Computed values

Task: estimate the PBEsol on HSE06 geometries result for the Hᵢ-Al_Hf complex in ferroelectric orthorhombic HfO₂ (charge +1, spin 1/2, about C1 symmetry, nucleus: H with 1 O at 0.98 Å and 1 Hf at 2.45 Å, part of the defect, 3.33 Å from the atom with the most spin) (remark: a lower, rearranged state exists; the electron may be partly the host's own).
Answer: isotropic ¹H HFCC a_iso 0.17 MHz, ¹H anisotropic hyperfine constant b (A∥ = a + 2b) 1.92 MHz and site spin magnetisation (Voronoi-cell integration) 0.002 electrons

Task: estimate the HSE06 on r2SCAN geometries result for an O atom (bonded to 2 In and 2 Zn; 3.27 Å from the defect) at an O vacancy (charge +2; the missing O was bonded to 1 In and 3 Zn; nearest metals Zn at 2.2 Å, In at 2.2 Å, Zn at 2.3 Å, Zn at 2.3 Å and In at 2.8 Å) in amorphous 5:1:3 indium-gallium-zinc oxide (remark: such values missed their lab check; a learned potential made the glass).
Answer: C_Q (e²qQ/h) of ¹⁷O -2.47 MHz

Task: estimate the DFT (r2SCAN) result for an O atom (bonded to 1 Ga and 2 Zn; 3.64 Å from the defect) at an O vacancy holding two H (charge 0; as one H on metal and a hydroxyl; the missing O was bonded to 2 In and 1 Ga; nearest metals Ga at 1.9 Å, In at 2.3 Å, In at 2.5 Å, Zn at 3.2 Å and Zn at 3.8 Å) in amorphous 5:1:6 indium-gallium-zinc oxide (remark: such values missed their lab check; a learned potential made the glass; it may ionize in a larger cell).
Answer: C_Q (e²qQ/h) of ¹⁷O 2.67 MHz and EFG tensor asymmetry 0.70

Q: What does ωB97M-V//ωB97X-D3(BJ) give for the gas-phase dissociative electron attachment e⁻ + Ti(NCO)(NMe2)3 → Ti(NMe2)3 + NCO⁻ (remark: not checked against measurements)?
A: The thermochemical threshold Eth(0 K) is 1.32 eV.

Task: estimate the r2SCAN+rVV10 result for a free-standing (110) film of 6 cation layers cut from rutile (P42/mnm) TiO2 (2×1 cell, bare, doped with 1 Y for Ti and 1 interstitial H per 38 Å² cell, dopants in the second cation layer) (remark: not checked against measurements; the k-mesh can miss a band edge).
Answer: ionization energy of the surface near the dopants 7.77 eV, far-side ionization potential (IP) 7.58 eV, surface electron affinity on the side of the slab closer to the dopants 5.43 eV, EA (far face) 5.24 eV and calculated Eg (counting any surface states) 2.34 eV

Q: What does RPBE at r2SCAN's lattice give for the N_O-Ga_In complex in bixbyite In₂O₃ (charge +2, C1 symmetry, local vibrational mode: the 2nd highest of 2, mainly a stretch of Ga-N) (remark: its lab check passed, but had no case like this; may lie within the host's longitudinal optical band)?
A: The harmonic frequency is 626 1/cm.

Q: What does PBEsol ΔSCF on HSE06 geometries give for an N atom (bonded to 2 Al at 1.84 to 1.96 Å and 2 Ga at 1.90 to 1.91 Å; 4.6 Å from the defect's centre; 1.3 Å into the Al0.25Ga0.75N from the interface at the N face (000-1) of Al0.25Ga0.75N) at an N vacancy (charge +2; spin moment 1 μB; 5.8 Å into the Al0.25Ga0.75N from the interface at the N face (000-1) of Al0.25Ga0.75N) in a stack of Si₃N₄/Al₀.₂₅Ga₀.₇₅N system (polar Al₀.₂₅Ga₀.₇₅N orientations) (remark: atoms' shifts narrowly missed their lab check; one small model of the interface; the mean of any spin-split line)?
A: The N 1s XPS chemical shift relative to the average binding energy inside defect-free Al₀.₂₅Ga₀.₇₅N is 0.33 eV.

Q: What does LC-ωPBE-D3(BJ)/SMD//B3LYP-D4 give for the aqueous cleavage of the Si-O bond of SiF3-OAl(OH)3⁻ (a cluster model of a silicate of Al) by acid hydrolysis with H3O⁺ (3 extra explicit H2O, [etchant] = 1 M, associative pathway) (remark: this method missed its lab check; includes the metal's uptake of water; the metal may hold too few waters; forms with a further bridge, which can be much lower, were left out)?
A: The ΔGPC relative to isolated reactants (T = 25 °C) is 8.5 kJ mol⁻¹.

Task: estimate the PBEsol on HSE06 geometries result for Niᵢ in α-Al₂O₃ [R-3c, no. 167] (charge +2, spin 1, about S6 symmetry, nucleus: Al with 6 O at 1.81 to 2.08 Å, 2.83 Å from the atom with the most spin, mean of 6 alike) (remark: the isotropic part lacks core polarization).
Answer: isotropic ²⁷Al HFCC -1.11 MHz and b(²⁷Al) = (A∥ − A_iso)/2 0.71 MHz

Task: estimate the ωB97X-D3(BJ) result for the gas-phase oxidative addition CuCp + CH3CH2I → Cu(C2H5)CpI.
Answer: ΔS‡ (298 K, 1 bar, singlet path, vs. separated reactants) -149.6 J/(mol K) and zero-point energy correction to the activation enthalpy from separated reactants (singlet pathway) -0.7 kJ mol⁻¹

Q: What does rev-vdW-DF2 give for an ordered monolayer of the phosphonic acid C6H6F9O3P (R-PO(OH)2 → RPO3H* + ½ H2, R = 1H,1H,2H,2H-perfluorohexyl) on (111) face of bare silver (2.78 molecules/nm², 1 per cell) (remark: this kind of calculation missed its lab check)?
A: The monolayer thickness (top atom of the uncoated surface to top atom of the molecules, excluding H) is 9.3 Å.

Q: What does hybrid DFT (HSE06) give for the V_O-N_O complex in cubic Y₂O₃ [Ia-3, no. 206] (in the most stable geometry along its diffusion pathway) (remark: a rival form or path lies close; not checked against measurements)?
A: The lowest eigenvalue of the elastic dipole tensor in charge state -1, with the Fermi level at the VBM (positive for lattice expansion) is 3.1 eV, the middle of the three eigenvalues of the elastic dipole P, charge state q = -1, Fermi level pinned at the VBM, P > 0 for expansion is 4.5 eV and the largest principal value of the elastic dipole tensor in charge state -1 with the Fermi level at the VBM (positive for lattice expansion) is 7.3 eV.

Q: What does PBE0-D3(BJ)/SMD//B3LYP-D4 give for the aqueous cleavage of the Si-O bond of Si(CH2OH)(OH)2-OSiH3 (a cluster model of a low-k film or a silane's monolayer) by acid hydrolysis with H3O⁺ (3 further explicit waters, etchant at 1 mol/L, associative path) (remark: this method missed its lab check; probably too high, as the hydronium must stay beside the bond)?
A: The relative Gibbs energy of the pre-reactive complex (25 °C, separated reactants as zero) is 15.5 kJ mol⁻¹, the ΔG(separated reactants → intermediate adduct) at 25 °C is 81.2 kJ mol⁻¹ and the ΔGPC relative to isolated reactants (T = 25 °C) is 40.5 kJ mol⁻¹.

Q: What does DFT (r2SCAN) give for P42/nmc-phase Hf₀.₅Zr₀.₅O₂ whose cation sites are 6.25% Al and whose anion sites are 3.12% Cl (fully relaxed Hf₁₅Zr₁₅Al₂O₆₂Cl₂ supercell, one special quasi-random structure) (remark: the same calculation in r2SCAN+rVV10 missed its lab check)?
A: The energy relative to the polar orthorhombic Pca2_1 phase is 28.5 meV per formula unit.

Task: estimate the DFT-PBEsol result for tetragonal (P42/nmc) Hf0.5Zr0.5O2 with La on 12.5% of the cation sites and W on 6.25% of the cation sites (stress-free, one quasi-random Hf13Zr13La4W2O64 cell) (remark: the same calculation in r2SCAN+rVV10 missed its lab check; the tetragonal cell is distorted, and is tetragonal only on average).
Answer: energy relative to the polar orthorhombic Pca2_1 phase -34.4 meV per formula unit

Task: estimate the r2SCAN molecular dynamics result for the recoil ejection of N from the surface of N/Cu(111) at a coverage of 13.7 atoms/nm² (outermost surface N, 4-fold coordinated to Cu, one run after a 6.271 eV kick straight out along the normal, lateral cell area 0.66 nm², 0 K) (remark: may be off, as the trajectory didn't conserve energy well).
Answer: kinetic energy of N along the surface normal at t = 93.74 fs 0.31 eV